PW6B95-D3(BJ)//ωB97X-D3(BJ) predicts that the gas-phase reaction MoO2Br2 + HOSiH2OSiH2OH → MoO(OSiH2OSiH2OH)(OH)Br2 (path: proton relay through the neighboring OH; second reactant: a molecular model of a pair of neighbouring silanols; surface modeled: silica) (remark: not checked against measurements; the direct proton transfer may be lower) has a H(TS) − H(separated reactants) at 298 K on the singlet (S = 0) surface of 40.3 kJ/mol.

r2SCAN-D4//PBE0-D3(BJ) gives the gas-phase reaction SnCl3(NEt2) → SnHCl3 + EtN=CHMe (remark: not checked against measurements) an enthalpy of activation, ΔH‡, at T = 298 K for one step of 200.8 kJ/mol.

ωB97M-V predicts that the gas-phase reaction Y(OMe)3 + NH3 → Y(NH2)(OMe)2 + MeOH (remark: not checked against measurements; the saddle lies below the separated products; the reactants first form a complex; the barrier from the reactants' complex may be much higher) has a single-step enthalpy barrier at 298 K from separated reactants of -26.3 kJ/mol, a Gibbs free energy of activation at 298 K and 1 bar (one step, relative to separated reactants) of 24 kJ/mol, a Gibbs free energy of activation at 500 K and 1 bar (one step, relative to separated reactants) of 59 kJ/mol, a Gibbs free energy of activation at 700 K and 1 bar (one step, relative to separated reactants) of 94 kJ/mol and a S(TS) − ΣS(separated reactants) at 298 K and 1 bar, one step of -169 J/(mol K).

ωB97M-V//ωB97X-D3(BJ) predicts that the gas-phase reaction TiCl4 + Si(CH3)(OSiH3)3 → Ti(CH3)Cl3 + SiCl(OSiH3)3 (second reactant: a molecular model of a methyl; surface modeled: a low-k organosilicate) (remark: not checked against measurements; another of the model's groups binds in the highest saddle, which may lie too low) has a H(TS) − H(separated reactants) at 298 K on the singlet (S = 0) surface of 156.5 kJ/mol.

r2SCAN+rVV10//PBE0-D3(BJ) gives the gas-phase reaction CH3NHCH2CH2N(CH3)CH3 → CH3NHCHCH2 + HN(CH3)2 (remark: the same calculation in ωB97M-V missed its lab check on main-group barriers) a ΔH‡ at 298 K for one step of 249.8 kJ/mol.

ωB97M-V//PBE0-D3(BJ) gives the gas-phase reaction TaH5 + HF → TaH4F + H2 (remark: not checked against measurements; the reactants first form a complex; the barrier from the reactants' complex may be much higher) a single-step enthalpy barrier at 298 K from separated reactants of -39.7 kJ/mol, a Gibbs free energy of activation at 298 K and 1 bar (one step, relative to separated reactants) of 0.0 kJ/mol, a Gibbs free energy of activation at 500 K and 1 bar (one step, relative to separated reactants) of 28 kJ/mol and a Gibbs free energy of activation at 700 K and 1 bar (one step, relative to separated reactants) of 56 kJ/mol.

r2SCAN-D4//ωB97X-D3(BJ) predicts that the reaction of MoO2Cl2 with HCOOH to form MoO2(HCOO)Cl and HCl in the gas phase (remark: the same calculation in ωB97M-V missed its lab check on activation energies; the saddle lies below the separated products) has a H(TS) − H(separated reactants) at 298 K on the singlet (S = 0) surface of 16.2 kJ/mol.

PBE0-D3(BJ)//ωB97X-D3(BJ) predicts that the gas-phase reaction MoCp2 + HOSiH2OSiH2OH → MoH(OSiH2OSiH2OH)Cp2 (second reactant: a molecular model of a pair of neighbouring silanols; surface modeled: silica) (remark: not checked against measurements; a proton relay through the neighboring OH wasn't searched, and can be far lower) has a ΔH‡ (298 K, triplet path, vs. separated reactants) of 59.4 kJ/mol.

ωB97M(2)//PBE0-D3(BJ) gives the gas-phase reaction P(NMe2)3 + H2O → P(NMe2)2(OH) + HNMe2 (remark: not checked against measurements; the barrier from the reactants' complex may be much higher) a single-step enthalpy barrier at 298 K from separated reactants of 121.3 kJ/mol.

ωB97M-V//ωB97X-D3(BJ) (ωB97X-V for some structures) gives the gas-phase reaction Ru(cymene) + Si(NH2)4 → RuH(NHSi(NH2)3)(cymene) (second reactant: a molecular model of an amino group; surface modeled: silicon nitride; cymene: p-cymene) (remark: not checked against measurements; another of the model's groups binds in the highest saddle, which may lie too low) a H(TS) − H(separated reactants) at 298 K on the singlet (S = 0) surface of -82.8 kJ/mol.

ωB97M-V predicts that the gas-phase reaction Y(iPr-fmd)3 + H2O → Y(OH)(iPr-fmd)2 + HiPr-fmd (iPr-fmd: N,N'-diisopropylformamidinato) (remark: not checked against measurements; the saddle lies below the separated products; the reactants first form a complex; the barrier from the reactants' complex may be much higher) has a single-step enthalpy barrier at 298 K from separated reactants of -41.8 kJ/mol, a Gibbs free energy of activation at 298 K and 1 bar (one step, relative to separated reactants) of 3 kJ/mol, a Gibbs free energy of activation at 500 K and 1 bar (one step, relative to separated reactants) of 33 kJ/mol, a Gibbs free energy of activation at 700 K and 1 bar (one step, relative to separated reactants) of 61 kJ/mol and a S(TS) − ΣS(separated reactants) at 298 K and 1 bar, one step of -151 J/(mol K).

rev-vdW-DF2//PBE0-D3(BJ) predicts that the gas-phase reaction Pt(CH3)3Cp → Pt(CH3)Cp + C2H6 (remark: the same calculation in ωB97M-V missed its lab check on main-group barriers) has a ΔH‡ at 298 K for one step of 182.0 kJ/mol.